Simulation summary

| Compound | Case | Functional | Remark | Result |
|---|---|---|---|---|
| reaction MoO₂Br₂* + H* → MoO₂Br* + HBr* on Mo(110) precovered with 10.7 H per nm² | cell cross-section 1.12 nm^2 | harmonic transition-state theory on rev-vdW-DF2 | this method missed its lab check on clean surfaces' barriers; it may split as it lands; only an estimate, as no saddle converged; may be too fast, as any rise to the separated fragments isn't counted | common logarithm of the rate constant of the forward reaction in s⁻¹ per site, at 200 °C and unit coverages -14.0; common logarithm of the rate constant of the forward reaction in s⁻¹ per site, at 300 °C and unit coverages -8.8; common logarithm of the rate constant of the forward reaction in s⁻¹ per site, at 400 °C and unit coverages -5.2 |
| bond scission of adsorbed CH₂CHO that gives CH₂CO* and H* on copper (111) | - | harmonic transition-state theory on r2SCAN+rVV10//rev-vdW-DF2 | the same calculation in rev-vdW-DF2 missed its lab check on barriers | log10 of the forward rate coefficient in s⁻¹ at 200 °C 2.5; log10 of the forward rate coefficient in s⁻¹ at 300 °C 4.5; log10 of the forward rate coefficient in s⁻¹ at 400 °C 6.0; base-10 logarithm of the per-site reverse rate constant in s⁻¹ at 300 °C and unit coverages 9.3 |
| surface step NO* -> N* + O* on MnP-type RhSi (011), Si-terminated, in the b < a < c axis setting | - | harmonic transition-state theory on optB88-vdW//rev-vdW-DF2 | the same calculation in rev-vdW-DF2 missed its lab check on barriers | log10 of the forward rate coefficient in s⁻¹ at 200 °C 9.7; log10 of the forward rate coefficient in s⁻¹ at 300 °C 10.3; log10 of the forward rate coefficient in s⁻¹ at 400 °C 10.8; base-10 logarithm of the per-site reverse rate constant in s⁻¹ at 300 °C and unit coverages -0.5 |
| reaction Ru(acac)2(CO)2* → Ru(acac)2(CO)* + CO* on Ru(0001) precovered with 1.9 acac per nm² | 1.59 nm² cell, acac: acetylacetonate | harmonic transition-state theory on RPBE//rev-vdW-DF2 | the saddle has no imaginary mode on a rigid slab; may be too fast, as any rise to the separated fragments isn't counted; the reactant is unbound in this method, so this means little | log10 of the forward rate coefficient in s⁻¹ at 200 °C 7.1; log10 of the forward rate coefficient in s⁻¹ at 300 °C 8.1; log10 of the forward rate coefficient in s⁻¹ at 400 °C 8.7 |
| reaction chd* → cyclo[CH2CHCHCHCHCH]* + H* on Si-terminated tetragonal MoSi2(112) | chd: 1,3-cyclohexadiene | harmonic transition-state theory on RPBE//rev-vdW-DF2 | - | log10 of the forward rate coefficient in s⁻¹ at 200 °C 1.2; log10 of the forward rate coefficient in s⁻¹ at 300 °C 3.5; log10 of the forward rate coefficient in s⁻¹ at 400 °C 5.1; base-10 logarithm of the per-site reverse rate constant in s⁻¹ at 300 °C and unit coverages 4.2; base-10 logarithm of the reactive sticking coefficient at 300 °C -8.0 |
| CH₂C(a) → CH₂(a) + C(a) on a tetragonal WSi₂(112) slab terminated by Si | - | harmonic transition-state theory on rev-vdW-DF2 | this method missed its lab check on barriers; the surface itself rearranges; the saddle has no imaginary mode on a rigid slab; the saddle is mainly another motion than the bond's breaking | log10 of the forward rate coefficient in s⁻¹ at 200 °C 0.8; log10 of the forward rate coefficient in s⁻¹ at 300 °C 2.9; log10 of the forward rate coefficient in s⁻¹ at 400 °C 4.5; base-10 logarithm of the per-site reverse rate constant in s⁻¹ at 300 °C and unit coverages 8.0 |
| HF* + * → F* + H* on Si-terminated NiSi₂(111), with * a surface site | - | harmonic transition-state theory on optB88-vdW//rev-vdW-DF2 | the same calculation in rev-vdW-DF2 missed its lab check on barriers | log10 of the forward rate coefficient in s⁻¹ at 200 °C 7.5; log10 of the forward rate coefficient in s⁻¹ at 300 °C 8.2; log10 of the forward rate coefficient in s⁻¹ at 400 °C 8.7; base-10 logarithm of the per-site reverse rate constant in s⁻¹ at 300 °C and unit coverages -5.4; base-10 logarithm of the reactive sticking coefficient at 300 °C -3.8 |
| elementary step cyclo[C(CCH)CCHCHCH]* + O* -> cyclo[C(CCH)CCCHCH]* + OH* on the Ir(211) surface | - | harmonic transition-state theory on rev-vdW-DF2 | this method missed its lab check on barriers; the barrier may be too low, as DFT didn't follow the whole path | common logarithm of the rate constant of the forward reaction in s⁻¹ per site, at 200 °C and unit coverages -6.1; common logarithm of the rate constant of the forward reaction in s⁻¹ per site, at 300 °C and unit coverages -2.8; common logarithm of the rate constant of the forward reaction in s⁻¹ per site, at 400 °C and unit coverages -0.5; base-10 logarithm of the per-site reverse rate constant in s⁻¹ at 300 °C and unit coverages 2.6 |
| splitting of chemisorbed SiClF₃ into adsorbed SiF₃ and a chlorine adatom on Si-terminated Mo₃Si(110) | - | harmonic transition-state theory on optB88-vdW//rev-vdW-DF2 | the same calculation in rev-vdW-DF2 missed its lab check on barriers | log10 of the forward rate coefficient in s⁻¹ at 200 °C 7.9; log10 of the forward rate coefficient in s⁻¹ at 300 °C 8.6; log10 of the forward rate coefficient in s⁻¹ at 400 °C 9.0; base-10 logarithm of the per-site reverse rate constant in s⁻¹ at 300 °C and unit coverages 2.4; base-10 logarithm of the reactive sticking coefficient at 300 °C -4.2 |
| dissociation of adsorbed CNH into adsorbed CN and H on the Al/Ni-terminated NiAl(110) surface | - | harmonic transition-state theory on r2SCAN+rVV10//rev-vdW-DF2 | the same calculation in rev-vdW-DF2 missed its lab check on barriers | log10 of the forward rate coefficient in s⁻¹ at 200 °C 4.8; log10 of the forward rate coefficient in s⁻¹ at 300 °C 6.3; log10 of the forward rate coefficient in s⁻¹ at 400 °C 7.3; base-10 logarithm of the per-site reverse rate constant in s⁻¹ at 300 °C and unit coverages 2.8 |
| the reaction BH2OC(CH3)(CHC(CH3)(O))* → BHOC(CH3)(CHC(CH3)(O))* + H* on Rh(211) | - | harmonic transition-state theory on rev-vdW-DF2 | this method missed its lab check on barriers | log10 of the forward rate coefficient in s⁻¹ at 200 °C 10.4; log10 of the forward rate coefficient in s⁻¹ at 300 °C 10.9; log10 of the forward rate coefficient in s⁻¹ at 400 °C 11.2; base-10 logarithm of the reactive sticking coefficient at 300 °C 0.0 |
| surface decomposition of CHCHCHCH* to CHCHCHC* + H* on the Si termination of TiSi₂(111) in the C54 phase | - | harmonic transition-state theory on optB88-vdW//rev-vdW-DF2 | the same calculation in rev-vdW-DF2 missed its lab check on barriers | log10 of the forward rate coefficient in s⁻¹ at 200 °C 2.4; log10 of the forward rate coefficient in s⁻¹ at 300 °C 4.3; log10 of the forward rate coefficient in s⁻¹ at 400 °C 5.6 |
| reaction Al(EtCp)Cl2* → Al(EtCp)Cl* + Cl* on Al-terminated RuAl(100) | - | harmonic transition-state theory on optB88-vdW//rev-vdW-DF2 | the same calculation in rev-vdW-DF2 missed its lab check on barriers; the saddle has no imaginary mode on a rigid slab | log10 of the forward rate coefficient in s⁻¹ at 200 °C 9.1; log10 of the forward rate coefficient in s⁻¹ at 300 °C 9.9; log10 of the forward rate coefficient in s⁻¹ at 400 °C 10.5; base-10 logarithm of the per-site reverse rate constant in s⁻¹ at 300 °C and unit coverages 11.9; base-10 logarithm of the reactive sticking coefficient at 300 °C 0.0 |
| reaction TiNBr* + H* → TiN* + HBr* on N/Ti-terminated TiN(100) | - | harmonic transition-state theory on rev-vdW-DF2 | this method missed its lab check on barriers; freeing the products takes more than this barrier; only an estimate, as no saddle converged; a reactant or product has no intact minimum | common logarithm of the rate constant of the forward reaction in s⁻¹ per site, at 200 °C and unit coverages -8.8; common logarithm of the rate constant of the forward reaction in s⁻¹ per site, at 300 °C and unit coverages -5.0; common logarithm of the rate constant of the forward reaction in s⁻¹ per site, at 400 °C and unit coverages -2.4 |
| the reaction CH3NC(CH3)NCH2* → CH3NC(CH3)NCH* + H* on Ru/Si-terminated CsCl-type RuSi(110) | - | harmonic transition-state theory on optB88-vdW//rev-vdW-DF2 | the same calculation in rev-vdW-DF2 missed its lab check on barriers | log10 of the forward rate coefficient in s⁻¹ at 200 °C 4.3; log10 of the forward rate coefficient in s⁻¹ at 300 °C 5.9; log10 of the forward rate coefficient in s⁻¹ at 400 °C 7.0; base-10 logarithm of the per-site reverse rate constant in s⁻¹ at 300 °C and unit coverages 9.6; base-10 logarithm of the reactive sticking coefficient at 300 °C 0.0 |
| the reaction Si2H6* → SiH3SiH2* + H* on Si-terminated ZrSi2(021) (axes c < a < b) | - | harmonic transition-state theory on rev-vdW-DF2 | this method missed its lab check on barriers; a pose with a barely broken bond is lower | log10 of the forward rate coefficient in s⁻¹ at 200 °C 12.1; log10 of the forward rate coefficient in s⁻¹ at 300 °C 12.2; log10 of the forward rate coefficient in s⁻¹ at 400 °C 12.2 |